Simulation summary

Task: estimate the r2SCAN+rVV10 result for monolayer H-terminated Si(111) (one H per top Si atom) after adsorbing 1.7 HF molecules per nm² (surface unit cell of 1.15 nm²) (remark: a rebuilt layer, which a real surface needn't reach).
Answer: mean Bader charge (added F bonded to 1 Si) -0.87 e and mean F-Si bond length (added F bonded to 1 Si) 1.593 Å

Task: estimate the r2SCAN+rVV10 result for the aminated m-HfO2(001) surface with 3.8 bridging NH2 and 3.8 bridging OH groups per nm², following uptake of 7.6 HF molecules per nm² (surface unit cell of 1.05 nm²) (remark: a rebuilt layer, which a real surface needn't reach; the starting surface has a lower form).
Answer: mean Bader charge (added F bonded to 2 Hf) -0.79 e and mean F-Hf bond length (added F bonded to 2 Hf) 2.166 Å

Task: estimate the r2SCAN+rVV10 result for initially bare amorphous Al2O3, after replacing 2.7 O per nm² by 2 Cl each (1.11 nm² cell) (remark: a rebuilt layer, which a real surface needn't reach; one patch of a glass that a learned potential made).
Answer: mean Bader charge (added Cl bonded to 1 Al) -0.82 e and mean Cl-Al bond length (added Cl bonded to 1 Al) 2.116 Å

Q: What does r2SCAN+rVV10 give for 4H-SiC(0001), with one H on each top Si atom, after adsorbing 2.0 HF per nm² (surface unit cell of 0.98 nm²) (remark: a rebuilt layer, which a real surface needn't reach; on the hexagonally stacked one of this polytype's two terraces)?
A: The mean Bader charge (added F bonded to 1 Si) is -0.88 e and the mean F-Si bond length (added F bonded to 1 Si) is 1.608 Å.

Task: estimate the r2SCAN+rVV10 result for fluorinated wurtzite-phase ZnO(10-10) in a rearranged configuration with surface fluorine, at an adsorbed HF loading of 6.0/nm² (surface unit cell of 1.34 nm²) (remark: a rebuilt layer, which a real surface needn't reach).
Answer: mean Bader charge (added H bonded to 1 O) 0.62 e and mean H-O bond length (added H bonded to 1 O) 0.970 Å

Task: estimate the r2SCAN+rVV10 result for a rearranged amorphous SiO2 surface with free OH at an adsorbed HF coverage of 5.5 nm⁻² (surface unit cell of 1.45 nm²) (remark: a rebuilt layer, which a real surface needn't reach; one patch of a glass that a learned potential made).
Answer: mean Bader charge (added H bonded to 1 O) 0.64 e and mean H-O bond length (added H bonded to 1 O) 0.977 Å

Task: estimate the r2SCAN+rVV10 result for a rearranged form of amorphous Si3N4 with NH2 and NH, after replacing 0.9 NH2 per nm² by Br (1.16 nm² cell) (remark: one patch of a glass that a learned potential made).
Answer: mean Bader charge (added Br bonded to 1 Si) -0.75 e and mean Br-Si bond length (added Br bonded to 1 Si) 2.301 Å

Q: What does r2SCAN+rVV10 give for OH-terminated β-Ga2O3(010) (5.8 terminal and 5.8 bridging groups per nm²) after exchange of 8.7 OH groups per nm² for fluorine (surface unit cell of 1.37 nm²) (remark: a rebuilt layer, which a real surface needn't reach)?
A: The mean Bader charge (added F bonded to 1 Ga) is -0.73 e and the mean F-Ga bond length (added F bonded to 1 Ga) is 1.754 Å.

Task: estimate the r2SCAN+rVV10 result for Si0.5Ge0.5(100), with OH on each dimer's Si and H on its Ge, on alternate sides of the row, after replacing 0.8 OH per nm² by F (surface unit cell of 1.23 nm²) (remark: one random arrangement of the alloy).
Answer: mean Bader charge (added F bonded to 1 Si) -0.89 e and mean F-Si bond length (added F bonded to 1 Si) 1.614 Å

Q: What does r2SCAN+rVV10 give for F-covered Cu(110) at a coverage of 22.3 F atoms/nm², starting from the clean surface (surface unit cell of 0.72 nm²) (remark: a rebuilt layer, which a real surface needn't reach)?
A: The mean Bader charge (added F bonded to 3 Cu) is -0.72 e and the mean F-Cu bond length (added F bonded to 3 Cu) is 2.067 Å.

Task: estimate the r2SCAN+rVV10 result for the clean (100) surface of MgO following HCl adsorption to a coverage of 5.7 molecules/nm² (surface unit cell of 1.41 nm²) (remark: a rebuilt layer, which a real surface needn't reach).
Answer: mean Bader charge (added H bonded to 1 O) 0.60 e and mean H-O bond length (added H bonded to 1 O) 0.972 Å

Task: estimate the r2SCAN+rVV10 result for RuAl (110) surface, bare before adsorption, with 12.0 × 10¹⁴ N atoms/cm² adsorbed (surface unit cell of 1.00 nm²) (remark: a rebuilt layer, which a real surface needn't reach; r2SCAN+rVV10's magnetism here may be an artefact).
Answer: mean Bader charge (added N bonded to 3 Al and 1 Ru, with at least one of those over 0.6 Å above it) -2.12 e, mean N-Al bond length (added N bonded to 3 Al and 1 Ru, with at least one of those over 0.6 Å above it) 1.897 Å and mean N-Ru bond length (added N bonded to 3 Al and 1 Ru, with at least one of those over 0.6 Å above it) 1.978 Å

Q: What does r2SCAN+rVV10 give for initially bare NiAl(110), after adsorbing 17.3 Br per nm² (0.92 nm² cell) (remark: a rebuilt layer, which a real surface needn't reach)?
A: The mean Bader charge (added Br bonded to 1 Al) is -0.77 e and the mean Br-Al bond length (added Br bonded to 1 Al) is 2.239 Å.

Q: What does r2SCAN+rVV10 give for AlN (10-10) surface, bare before adsorption, with 8.6 × 10¹⁴ F atoms/cm² adsorbed (surface unit cell of 0.93 nm²) (remark: a rebuilt layer, which a real surface needn't reach)?
A: The mean Bader charge (added F bonded to 2 Al) is -0.93 e and the mean F-Al bond length (added F bonded to 2 Al) is 1.835 Å.

Task: estimate the r2SCAN+rVV10 result for N-covered Al(111) at a coverage of 14.5 N atoms/nm², starting from the clean surface (surface unit cell of 0.83 nm²) (remark: a rebuilt layer, which a real surface needn't reach).
Answer: mean Bader charge (added N bonded to 3 Al) -2.46 e and mean N-Al bond length (added N bonded to 3 Al) 1.785 Å

Q: What does r2SCAN+rVV10 give for a rearranged form of bare C54-TiSi2(001), after adsorbing 15.3 H per nm² (surface unit cell of 1.57 nm²) (remark: a rebuilt layer, which a real surface needn't reach)?
A: The mean Bader charge (added H bonded to 1 Si and 1 Ti) is -0.66 e, the mean H-Ti bond length (added H bonded to 1 Si and 1 Ti) is 1.933 Å and the mean H-Si bond length (added H bonded to 1 Si and 1 Ti) is 1.601 Å.

Q: What does r2SCAN+rVV10 give for initially bare GaN(10-10), after adsorbing 1.0 HF per nm² (0.99 nm² cell)?
A: The mean Bader charge (added H bonded to 1 N) is 0.38 e and the mean H-N bond length (added H bonded to 1 N) is 1.021 Å.

Task: estimate the r2SCAN+rVV10 result for hydroxyl-terminated monoclinic ZrO2(-111) with 4.5 bridging OH/nm², loaded with 6.0 HCl/nm² (surface unit cell of 1.33 nm²) (remark: a rebuilt layer, which a real surface needn't reach).
Answer: mean Bader charge (added H bonded to 1 O) 0.63 e and mean H-O bond length (added H bonded to 1 O) 0.977 Å

Task: estimate the r2SCAN+rVV10 result for initially bare bixbyite Y2O3(111), after replacing 1.5 O per nm² by 2 Cl each (1.94 nm² cell).
Answer: mean Bader charge (added Cl bonded to 3 Y) -0.79 e and mean Cl-Y bond length (added Cl bonded to 3 Y) 2.842 Å

Task: estimate the r2SCAN+rVV10 result for a rearranged form of amorphous InGaZnO4 with OH, after adsorbing 0.9 HCl per nm² (1.16 nm² cell) (remark: a rebuilt layer, which a real surface needn't reach; one patch of a glass that a learned potential made).
Answer: mean Bader charge (added H bonded to 1 O) 0.65 e and mean H-O bond length (added H bonded to 1 O) 0.995 Å

Q: What does r2SCAN+rVV10 give for TiN (100) surface, bare before adsorption, with 2.8 × 10¹⁴ Cl atoms/cm² adsorbed (surface unit cell of 0.71 nm²)?
A: The mean Bader charge (added Cl bonded to 1 Ti) is -0.65 e and the mean Cl-Ti bond length (added Cl bonded to 1 Ti) is 2.296 Å.

Q: What does r2SCAN+rVV10 give for monolayer MoS2, after adsorbing 11.5 F per nm² (1.40 nm² cell) (remark: a rebuilt layer, which a real surface needn't reach; its electronic state is in doubt)?
A: The mean Bader charge (added F bonded to 1 Mo, with at least one of those over 0.6 Å above it) is -0.60 e and the mean F-Mo bond length (added F bonded to 1 Mo, with at least one of those over 0.6 Å above it) is 1.850 Å.

Q: What does r2SCAN+rVV10 give for initially bare bixbyite In2O3(111), after replacing 0.6 O per nm² by 2 Cl each (1.78 nm² cell)?
A: The mean Bader charge (added Cl bonded to 2 In) is -0.67 e and the mean Cl-In bond length (added Cl bonded to 2 In) is 2.674 Å.

Task: estimate the r2SCAN+rVV10 result for hydroxylated rutile SnO2(110), with 4.7 terminal OH and 4.7 bridging OH per nm², after adsorbing 0.8 HCl per nm² (surface unit cell of 1.29 nm²) (remark: sensitive to the slab's thickness).
Answer: mean Bader charge (added Cl bonded to 1 Sn) -0.65 e and mean Cl-Sn bond length (added Cl bonded to 1 Sn) 2.465 Å

Task: estimate the r2SCAN+rVV10 result for H/NiSi(010) (coverage 0.9 atoms nm⁻², clean starting surface, Pnma cell with b shortest) (surface unit cell of 1.13 nm²) (remark: the starting surface has a lower form).
Answer: mean Bader charge (added H bonded to 1 Si) -0.68 e and mean H-Si bond length (added H bonded to 1 Si) 1.497 Å

Task: estimate the r2SCAN+rVV10 result for S-covered Ru(0001) at a coverage of 7.9 S atoms/nm², starting from the clean surface (surface unit cell of 0.76 nm²).
Answer: mean Bader charge (added S bonded to 3 Ru, in an hcp hollow) -0.39 e and mean S-Ru bond length (added S bonded to 3 Ru, in an hcp hollow) 2.289 Å

Task: estimate the r2SCAN+rVV10 result for initially bare Ni(111), after adsorbing 19.2 S per nm² (0.62 nm² cell) (remark: a rebuilt layer, which a real surface needn't reach; its electronic state is in doubt).
Answer: mean Bader charge (added S bonded to 3 Ni) -0.45 e and mean S-Ni bond length (added S bonded to 3 Ni) 2.131 Å

Q: What does r2SCAN+rVV10 give for GaAs (110) surface, bare before adsorption, with 5.9 × 10¹⁴ Cl atoms/cm² adsorbed (surface unit cell of 1.35 nm²) (remark: a rebuilt layer, which a real surface needn't reach)?
A: The mean Bader charge (added Cl bonded to 2 Ga) is -0.60 e and the mean Cl-Ga bond length (added Cl bonded to 2 Ga) is 2.374 Å.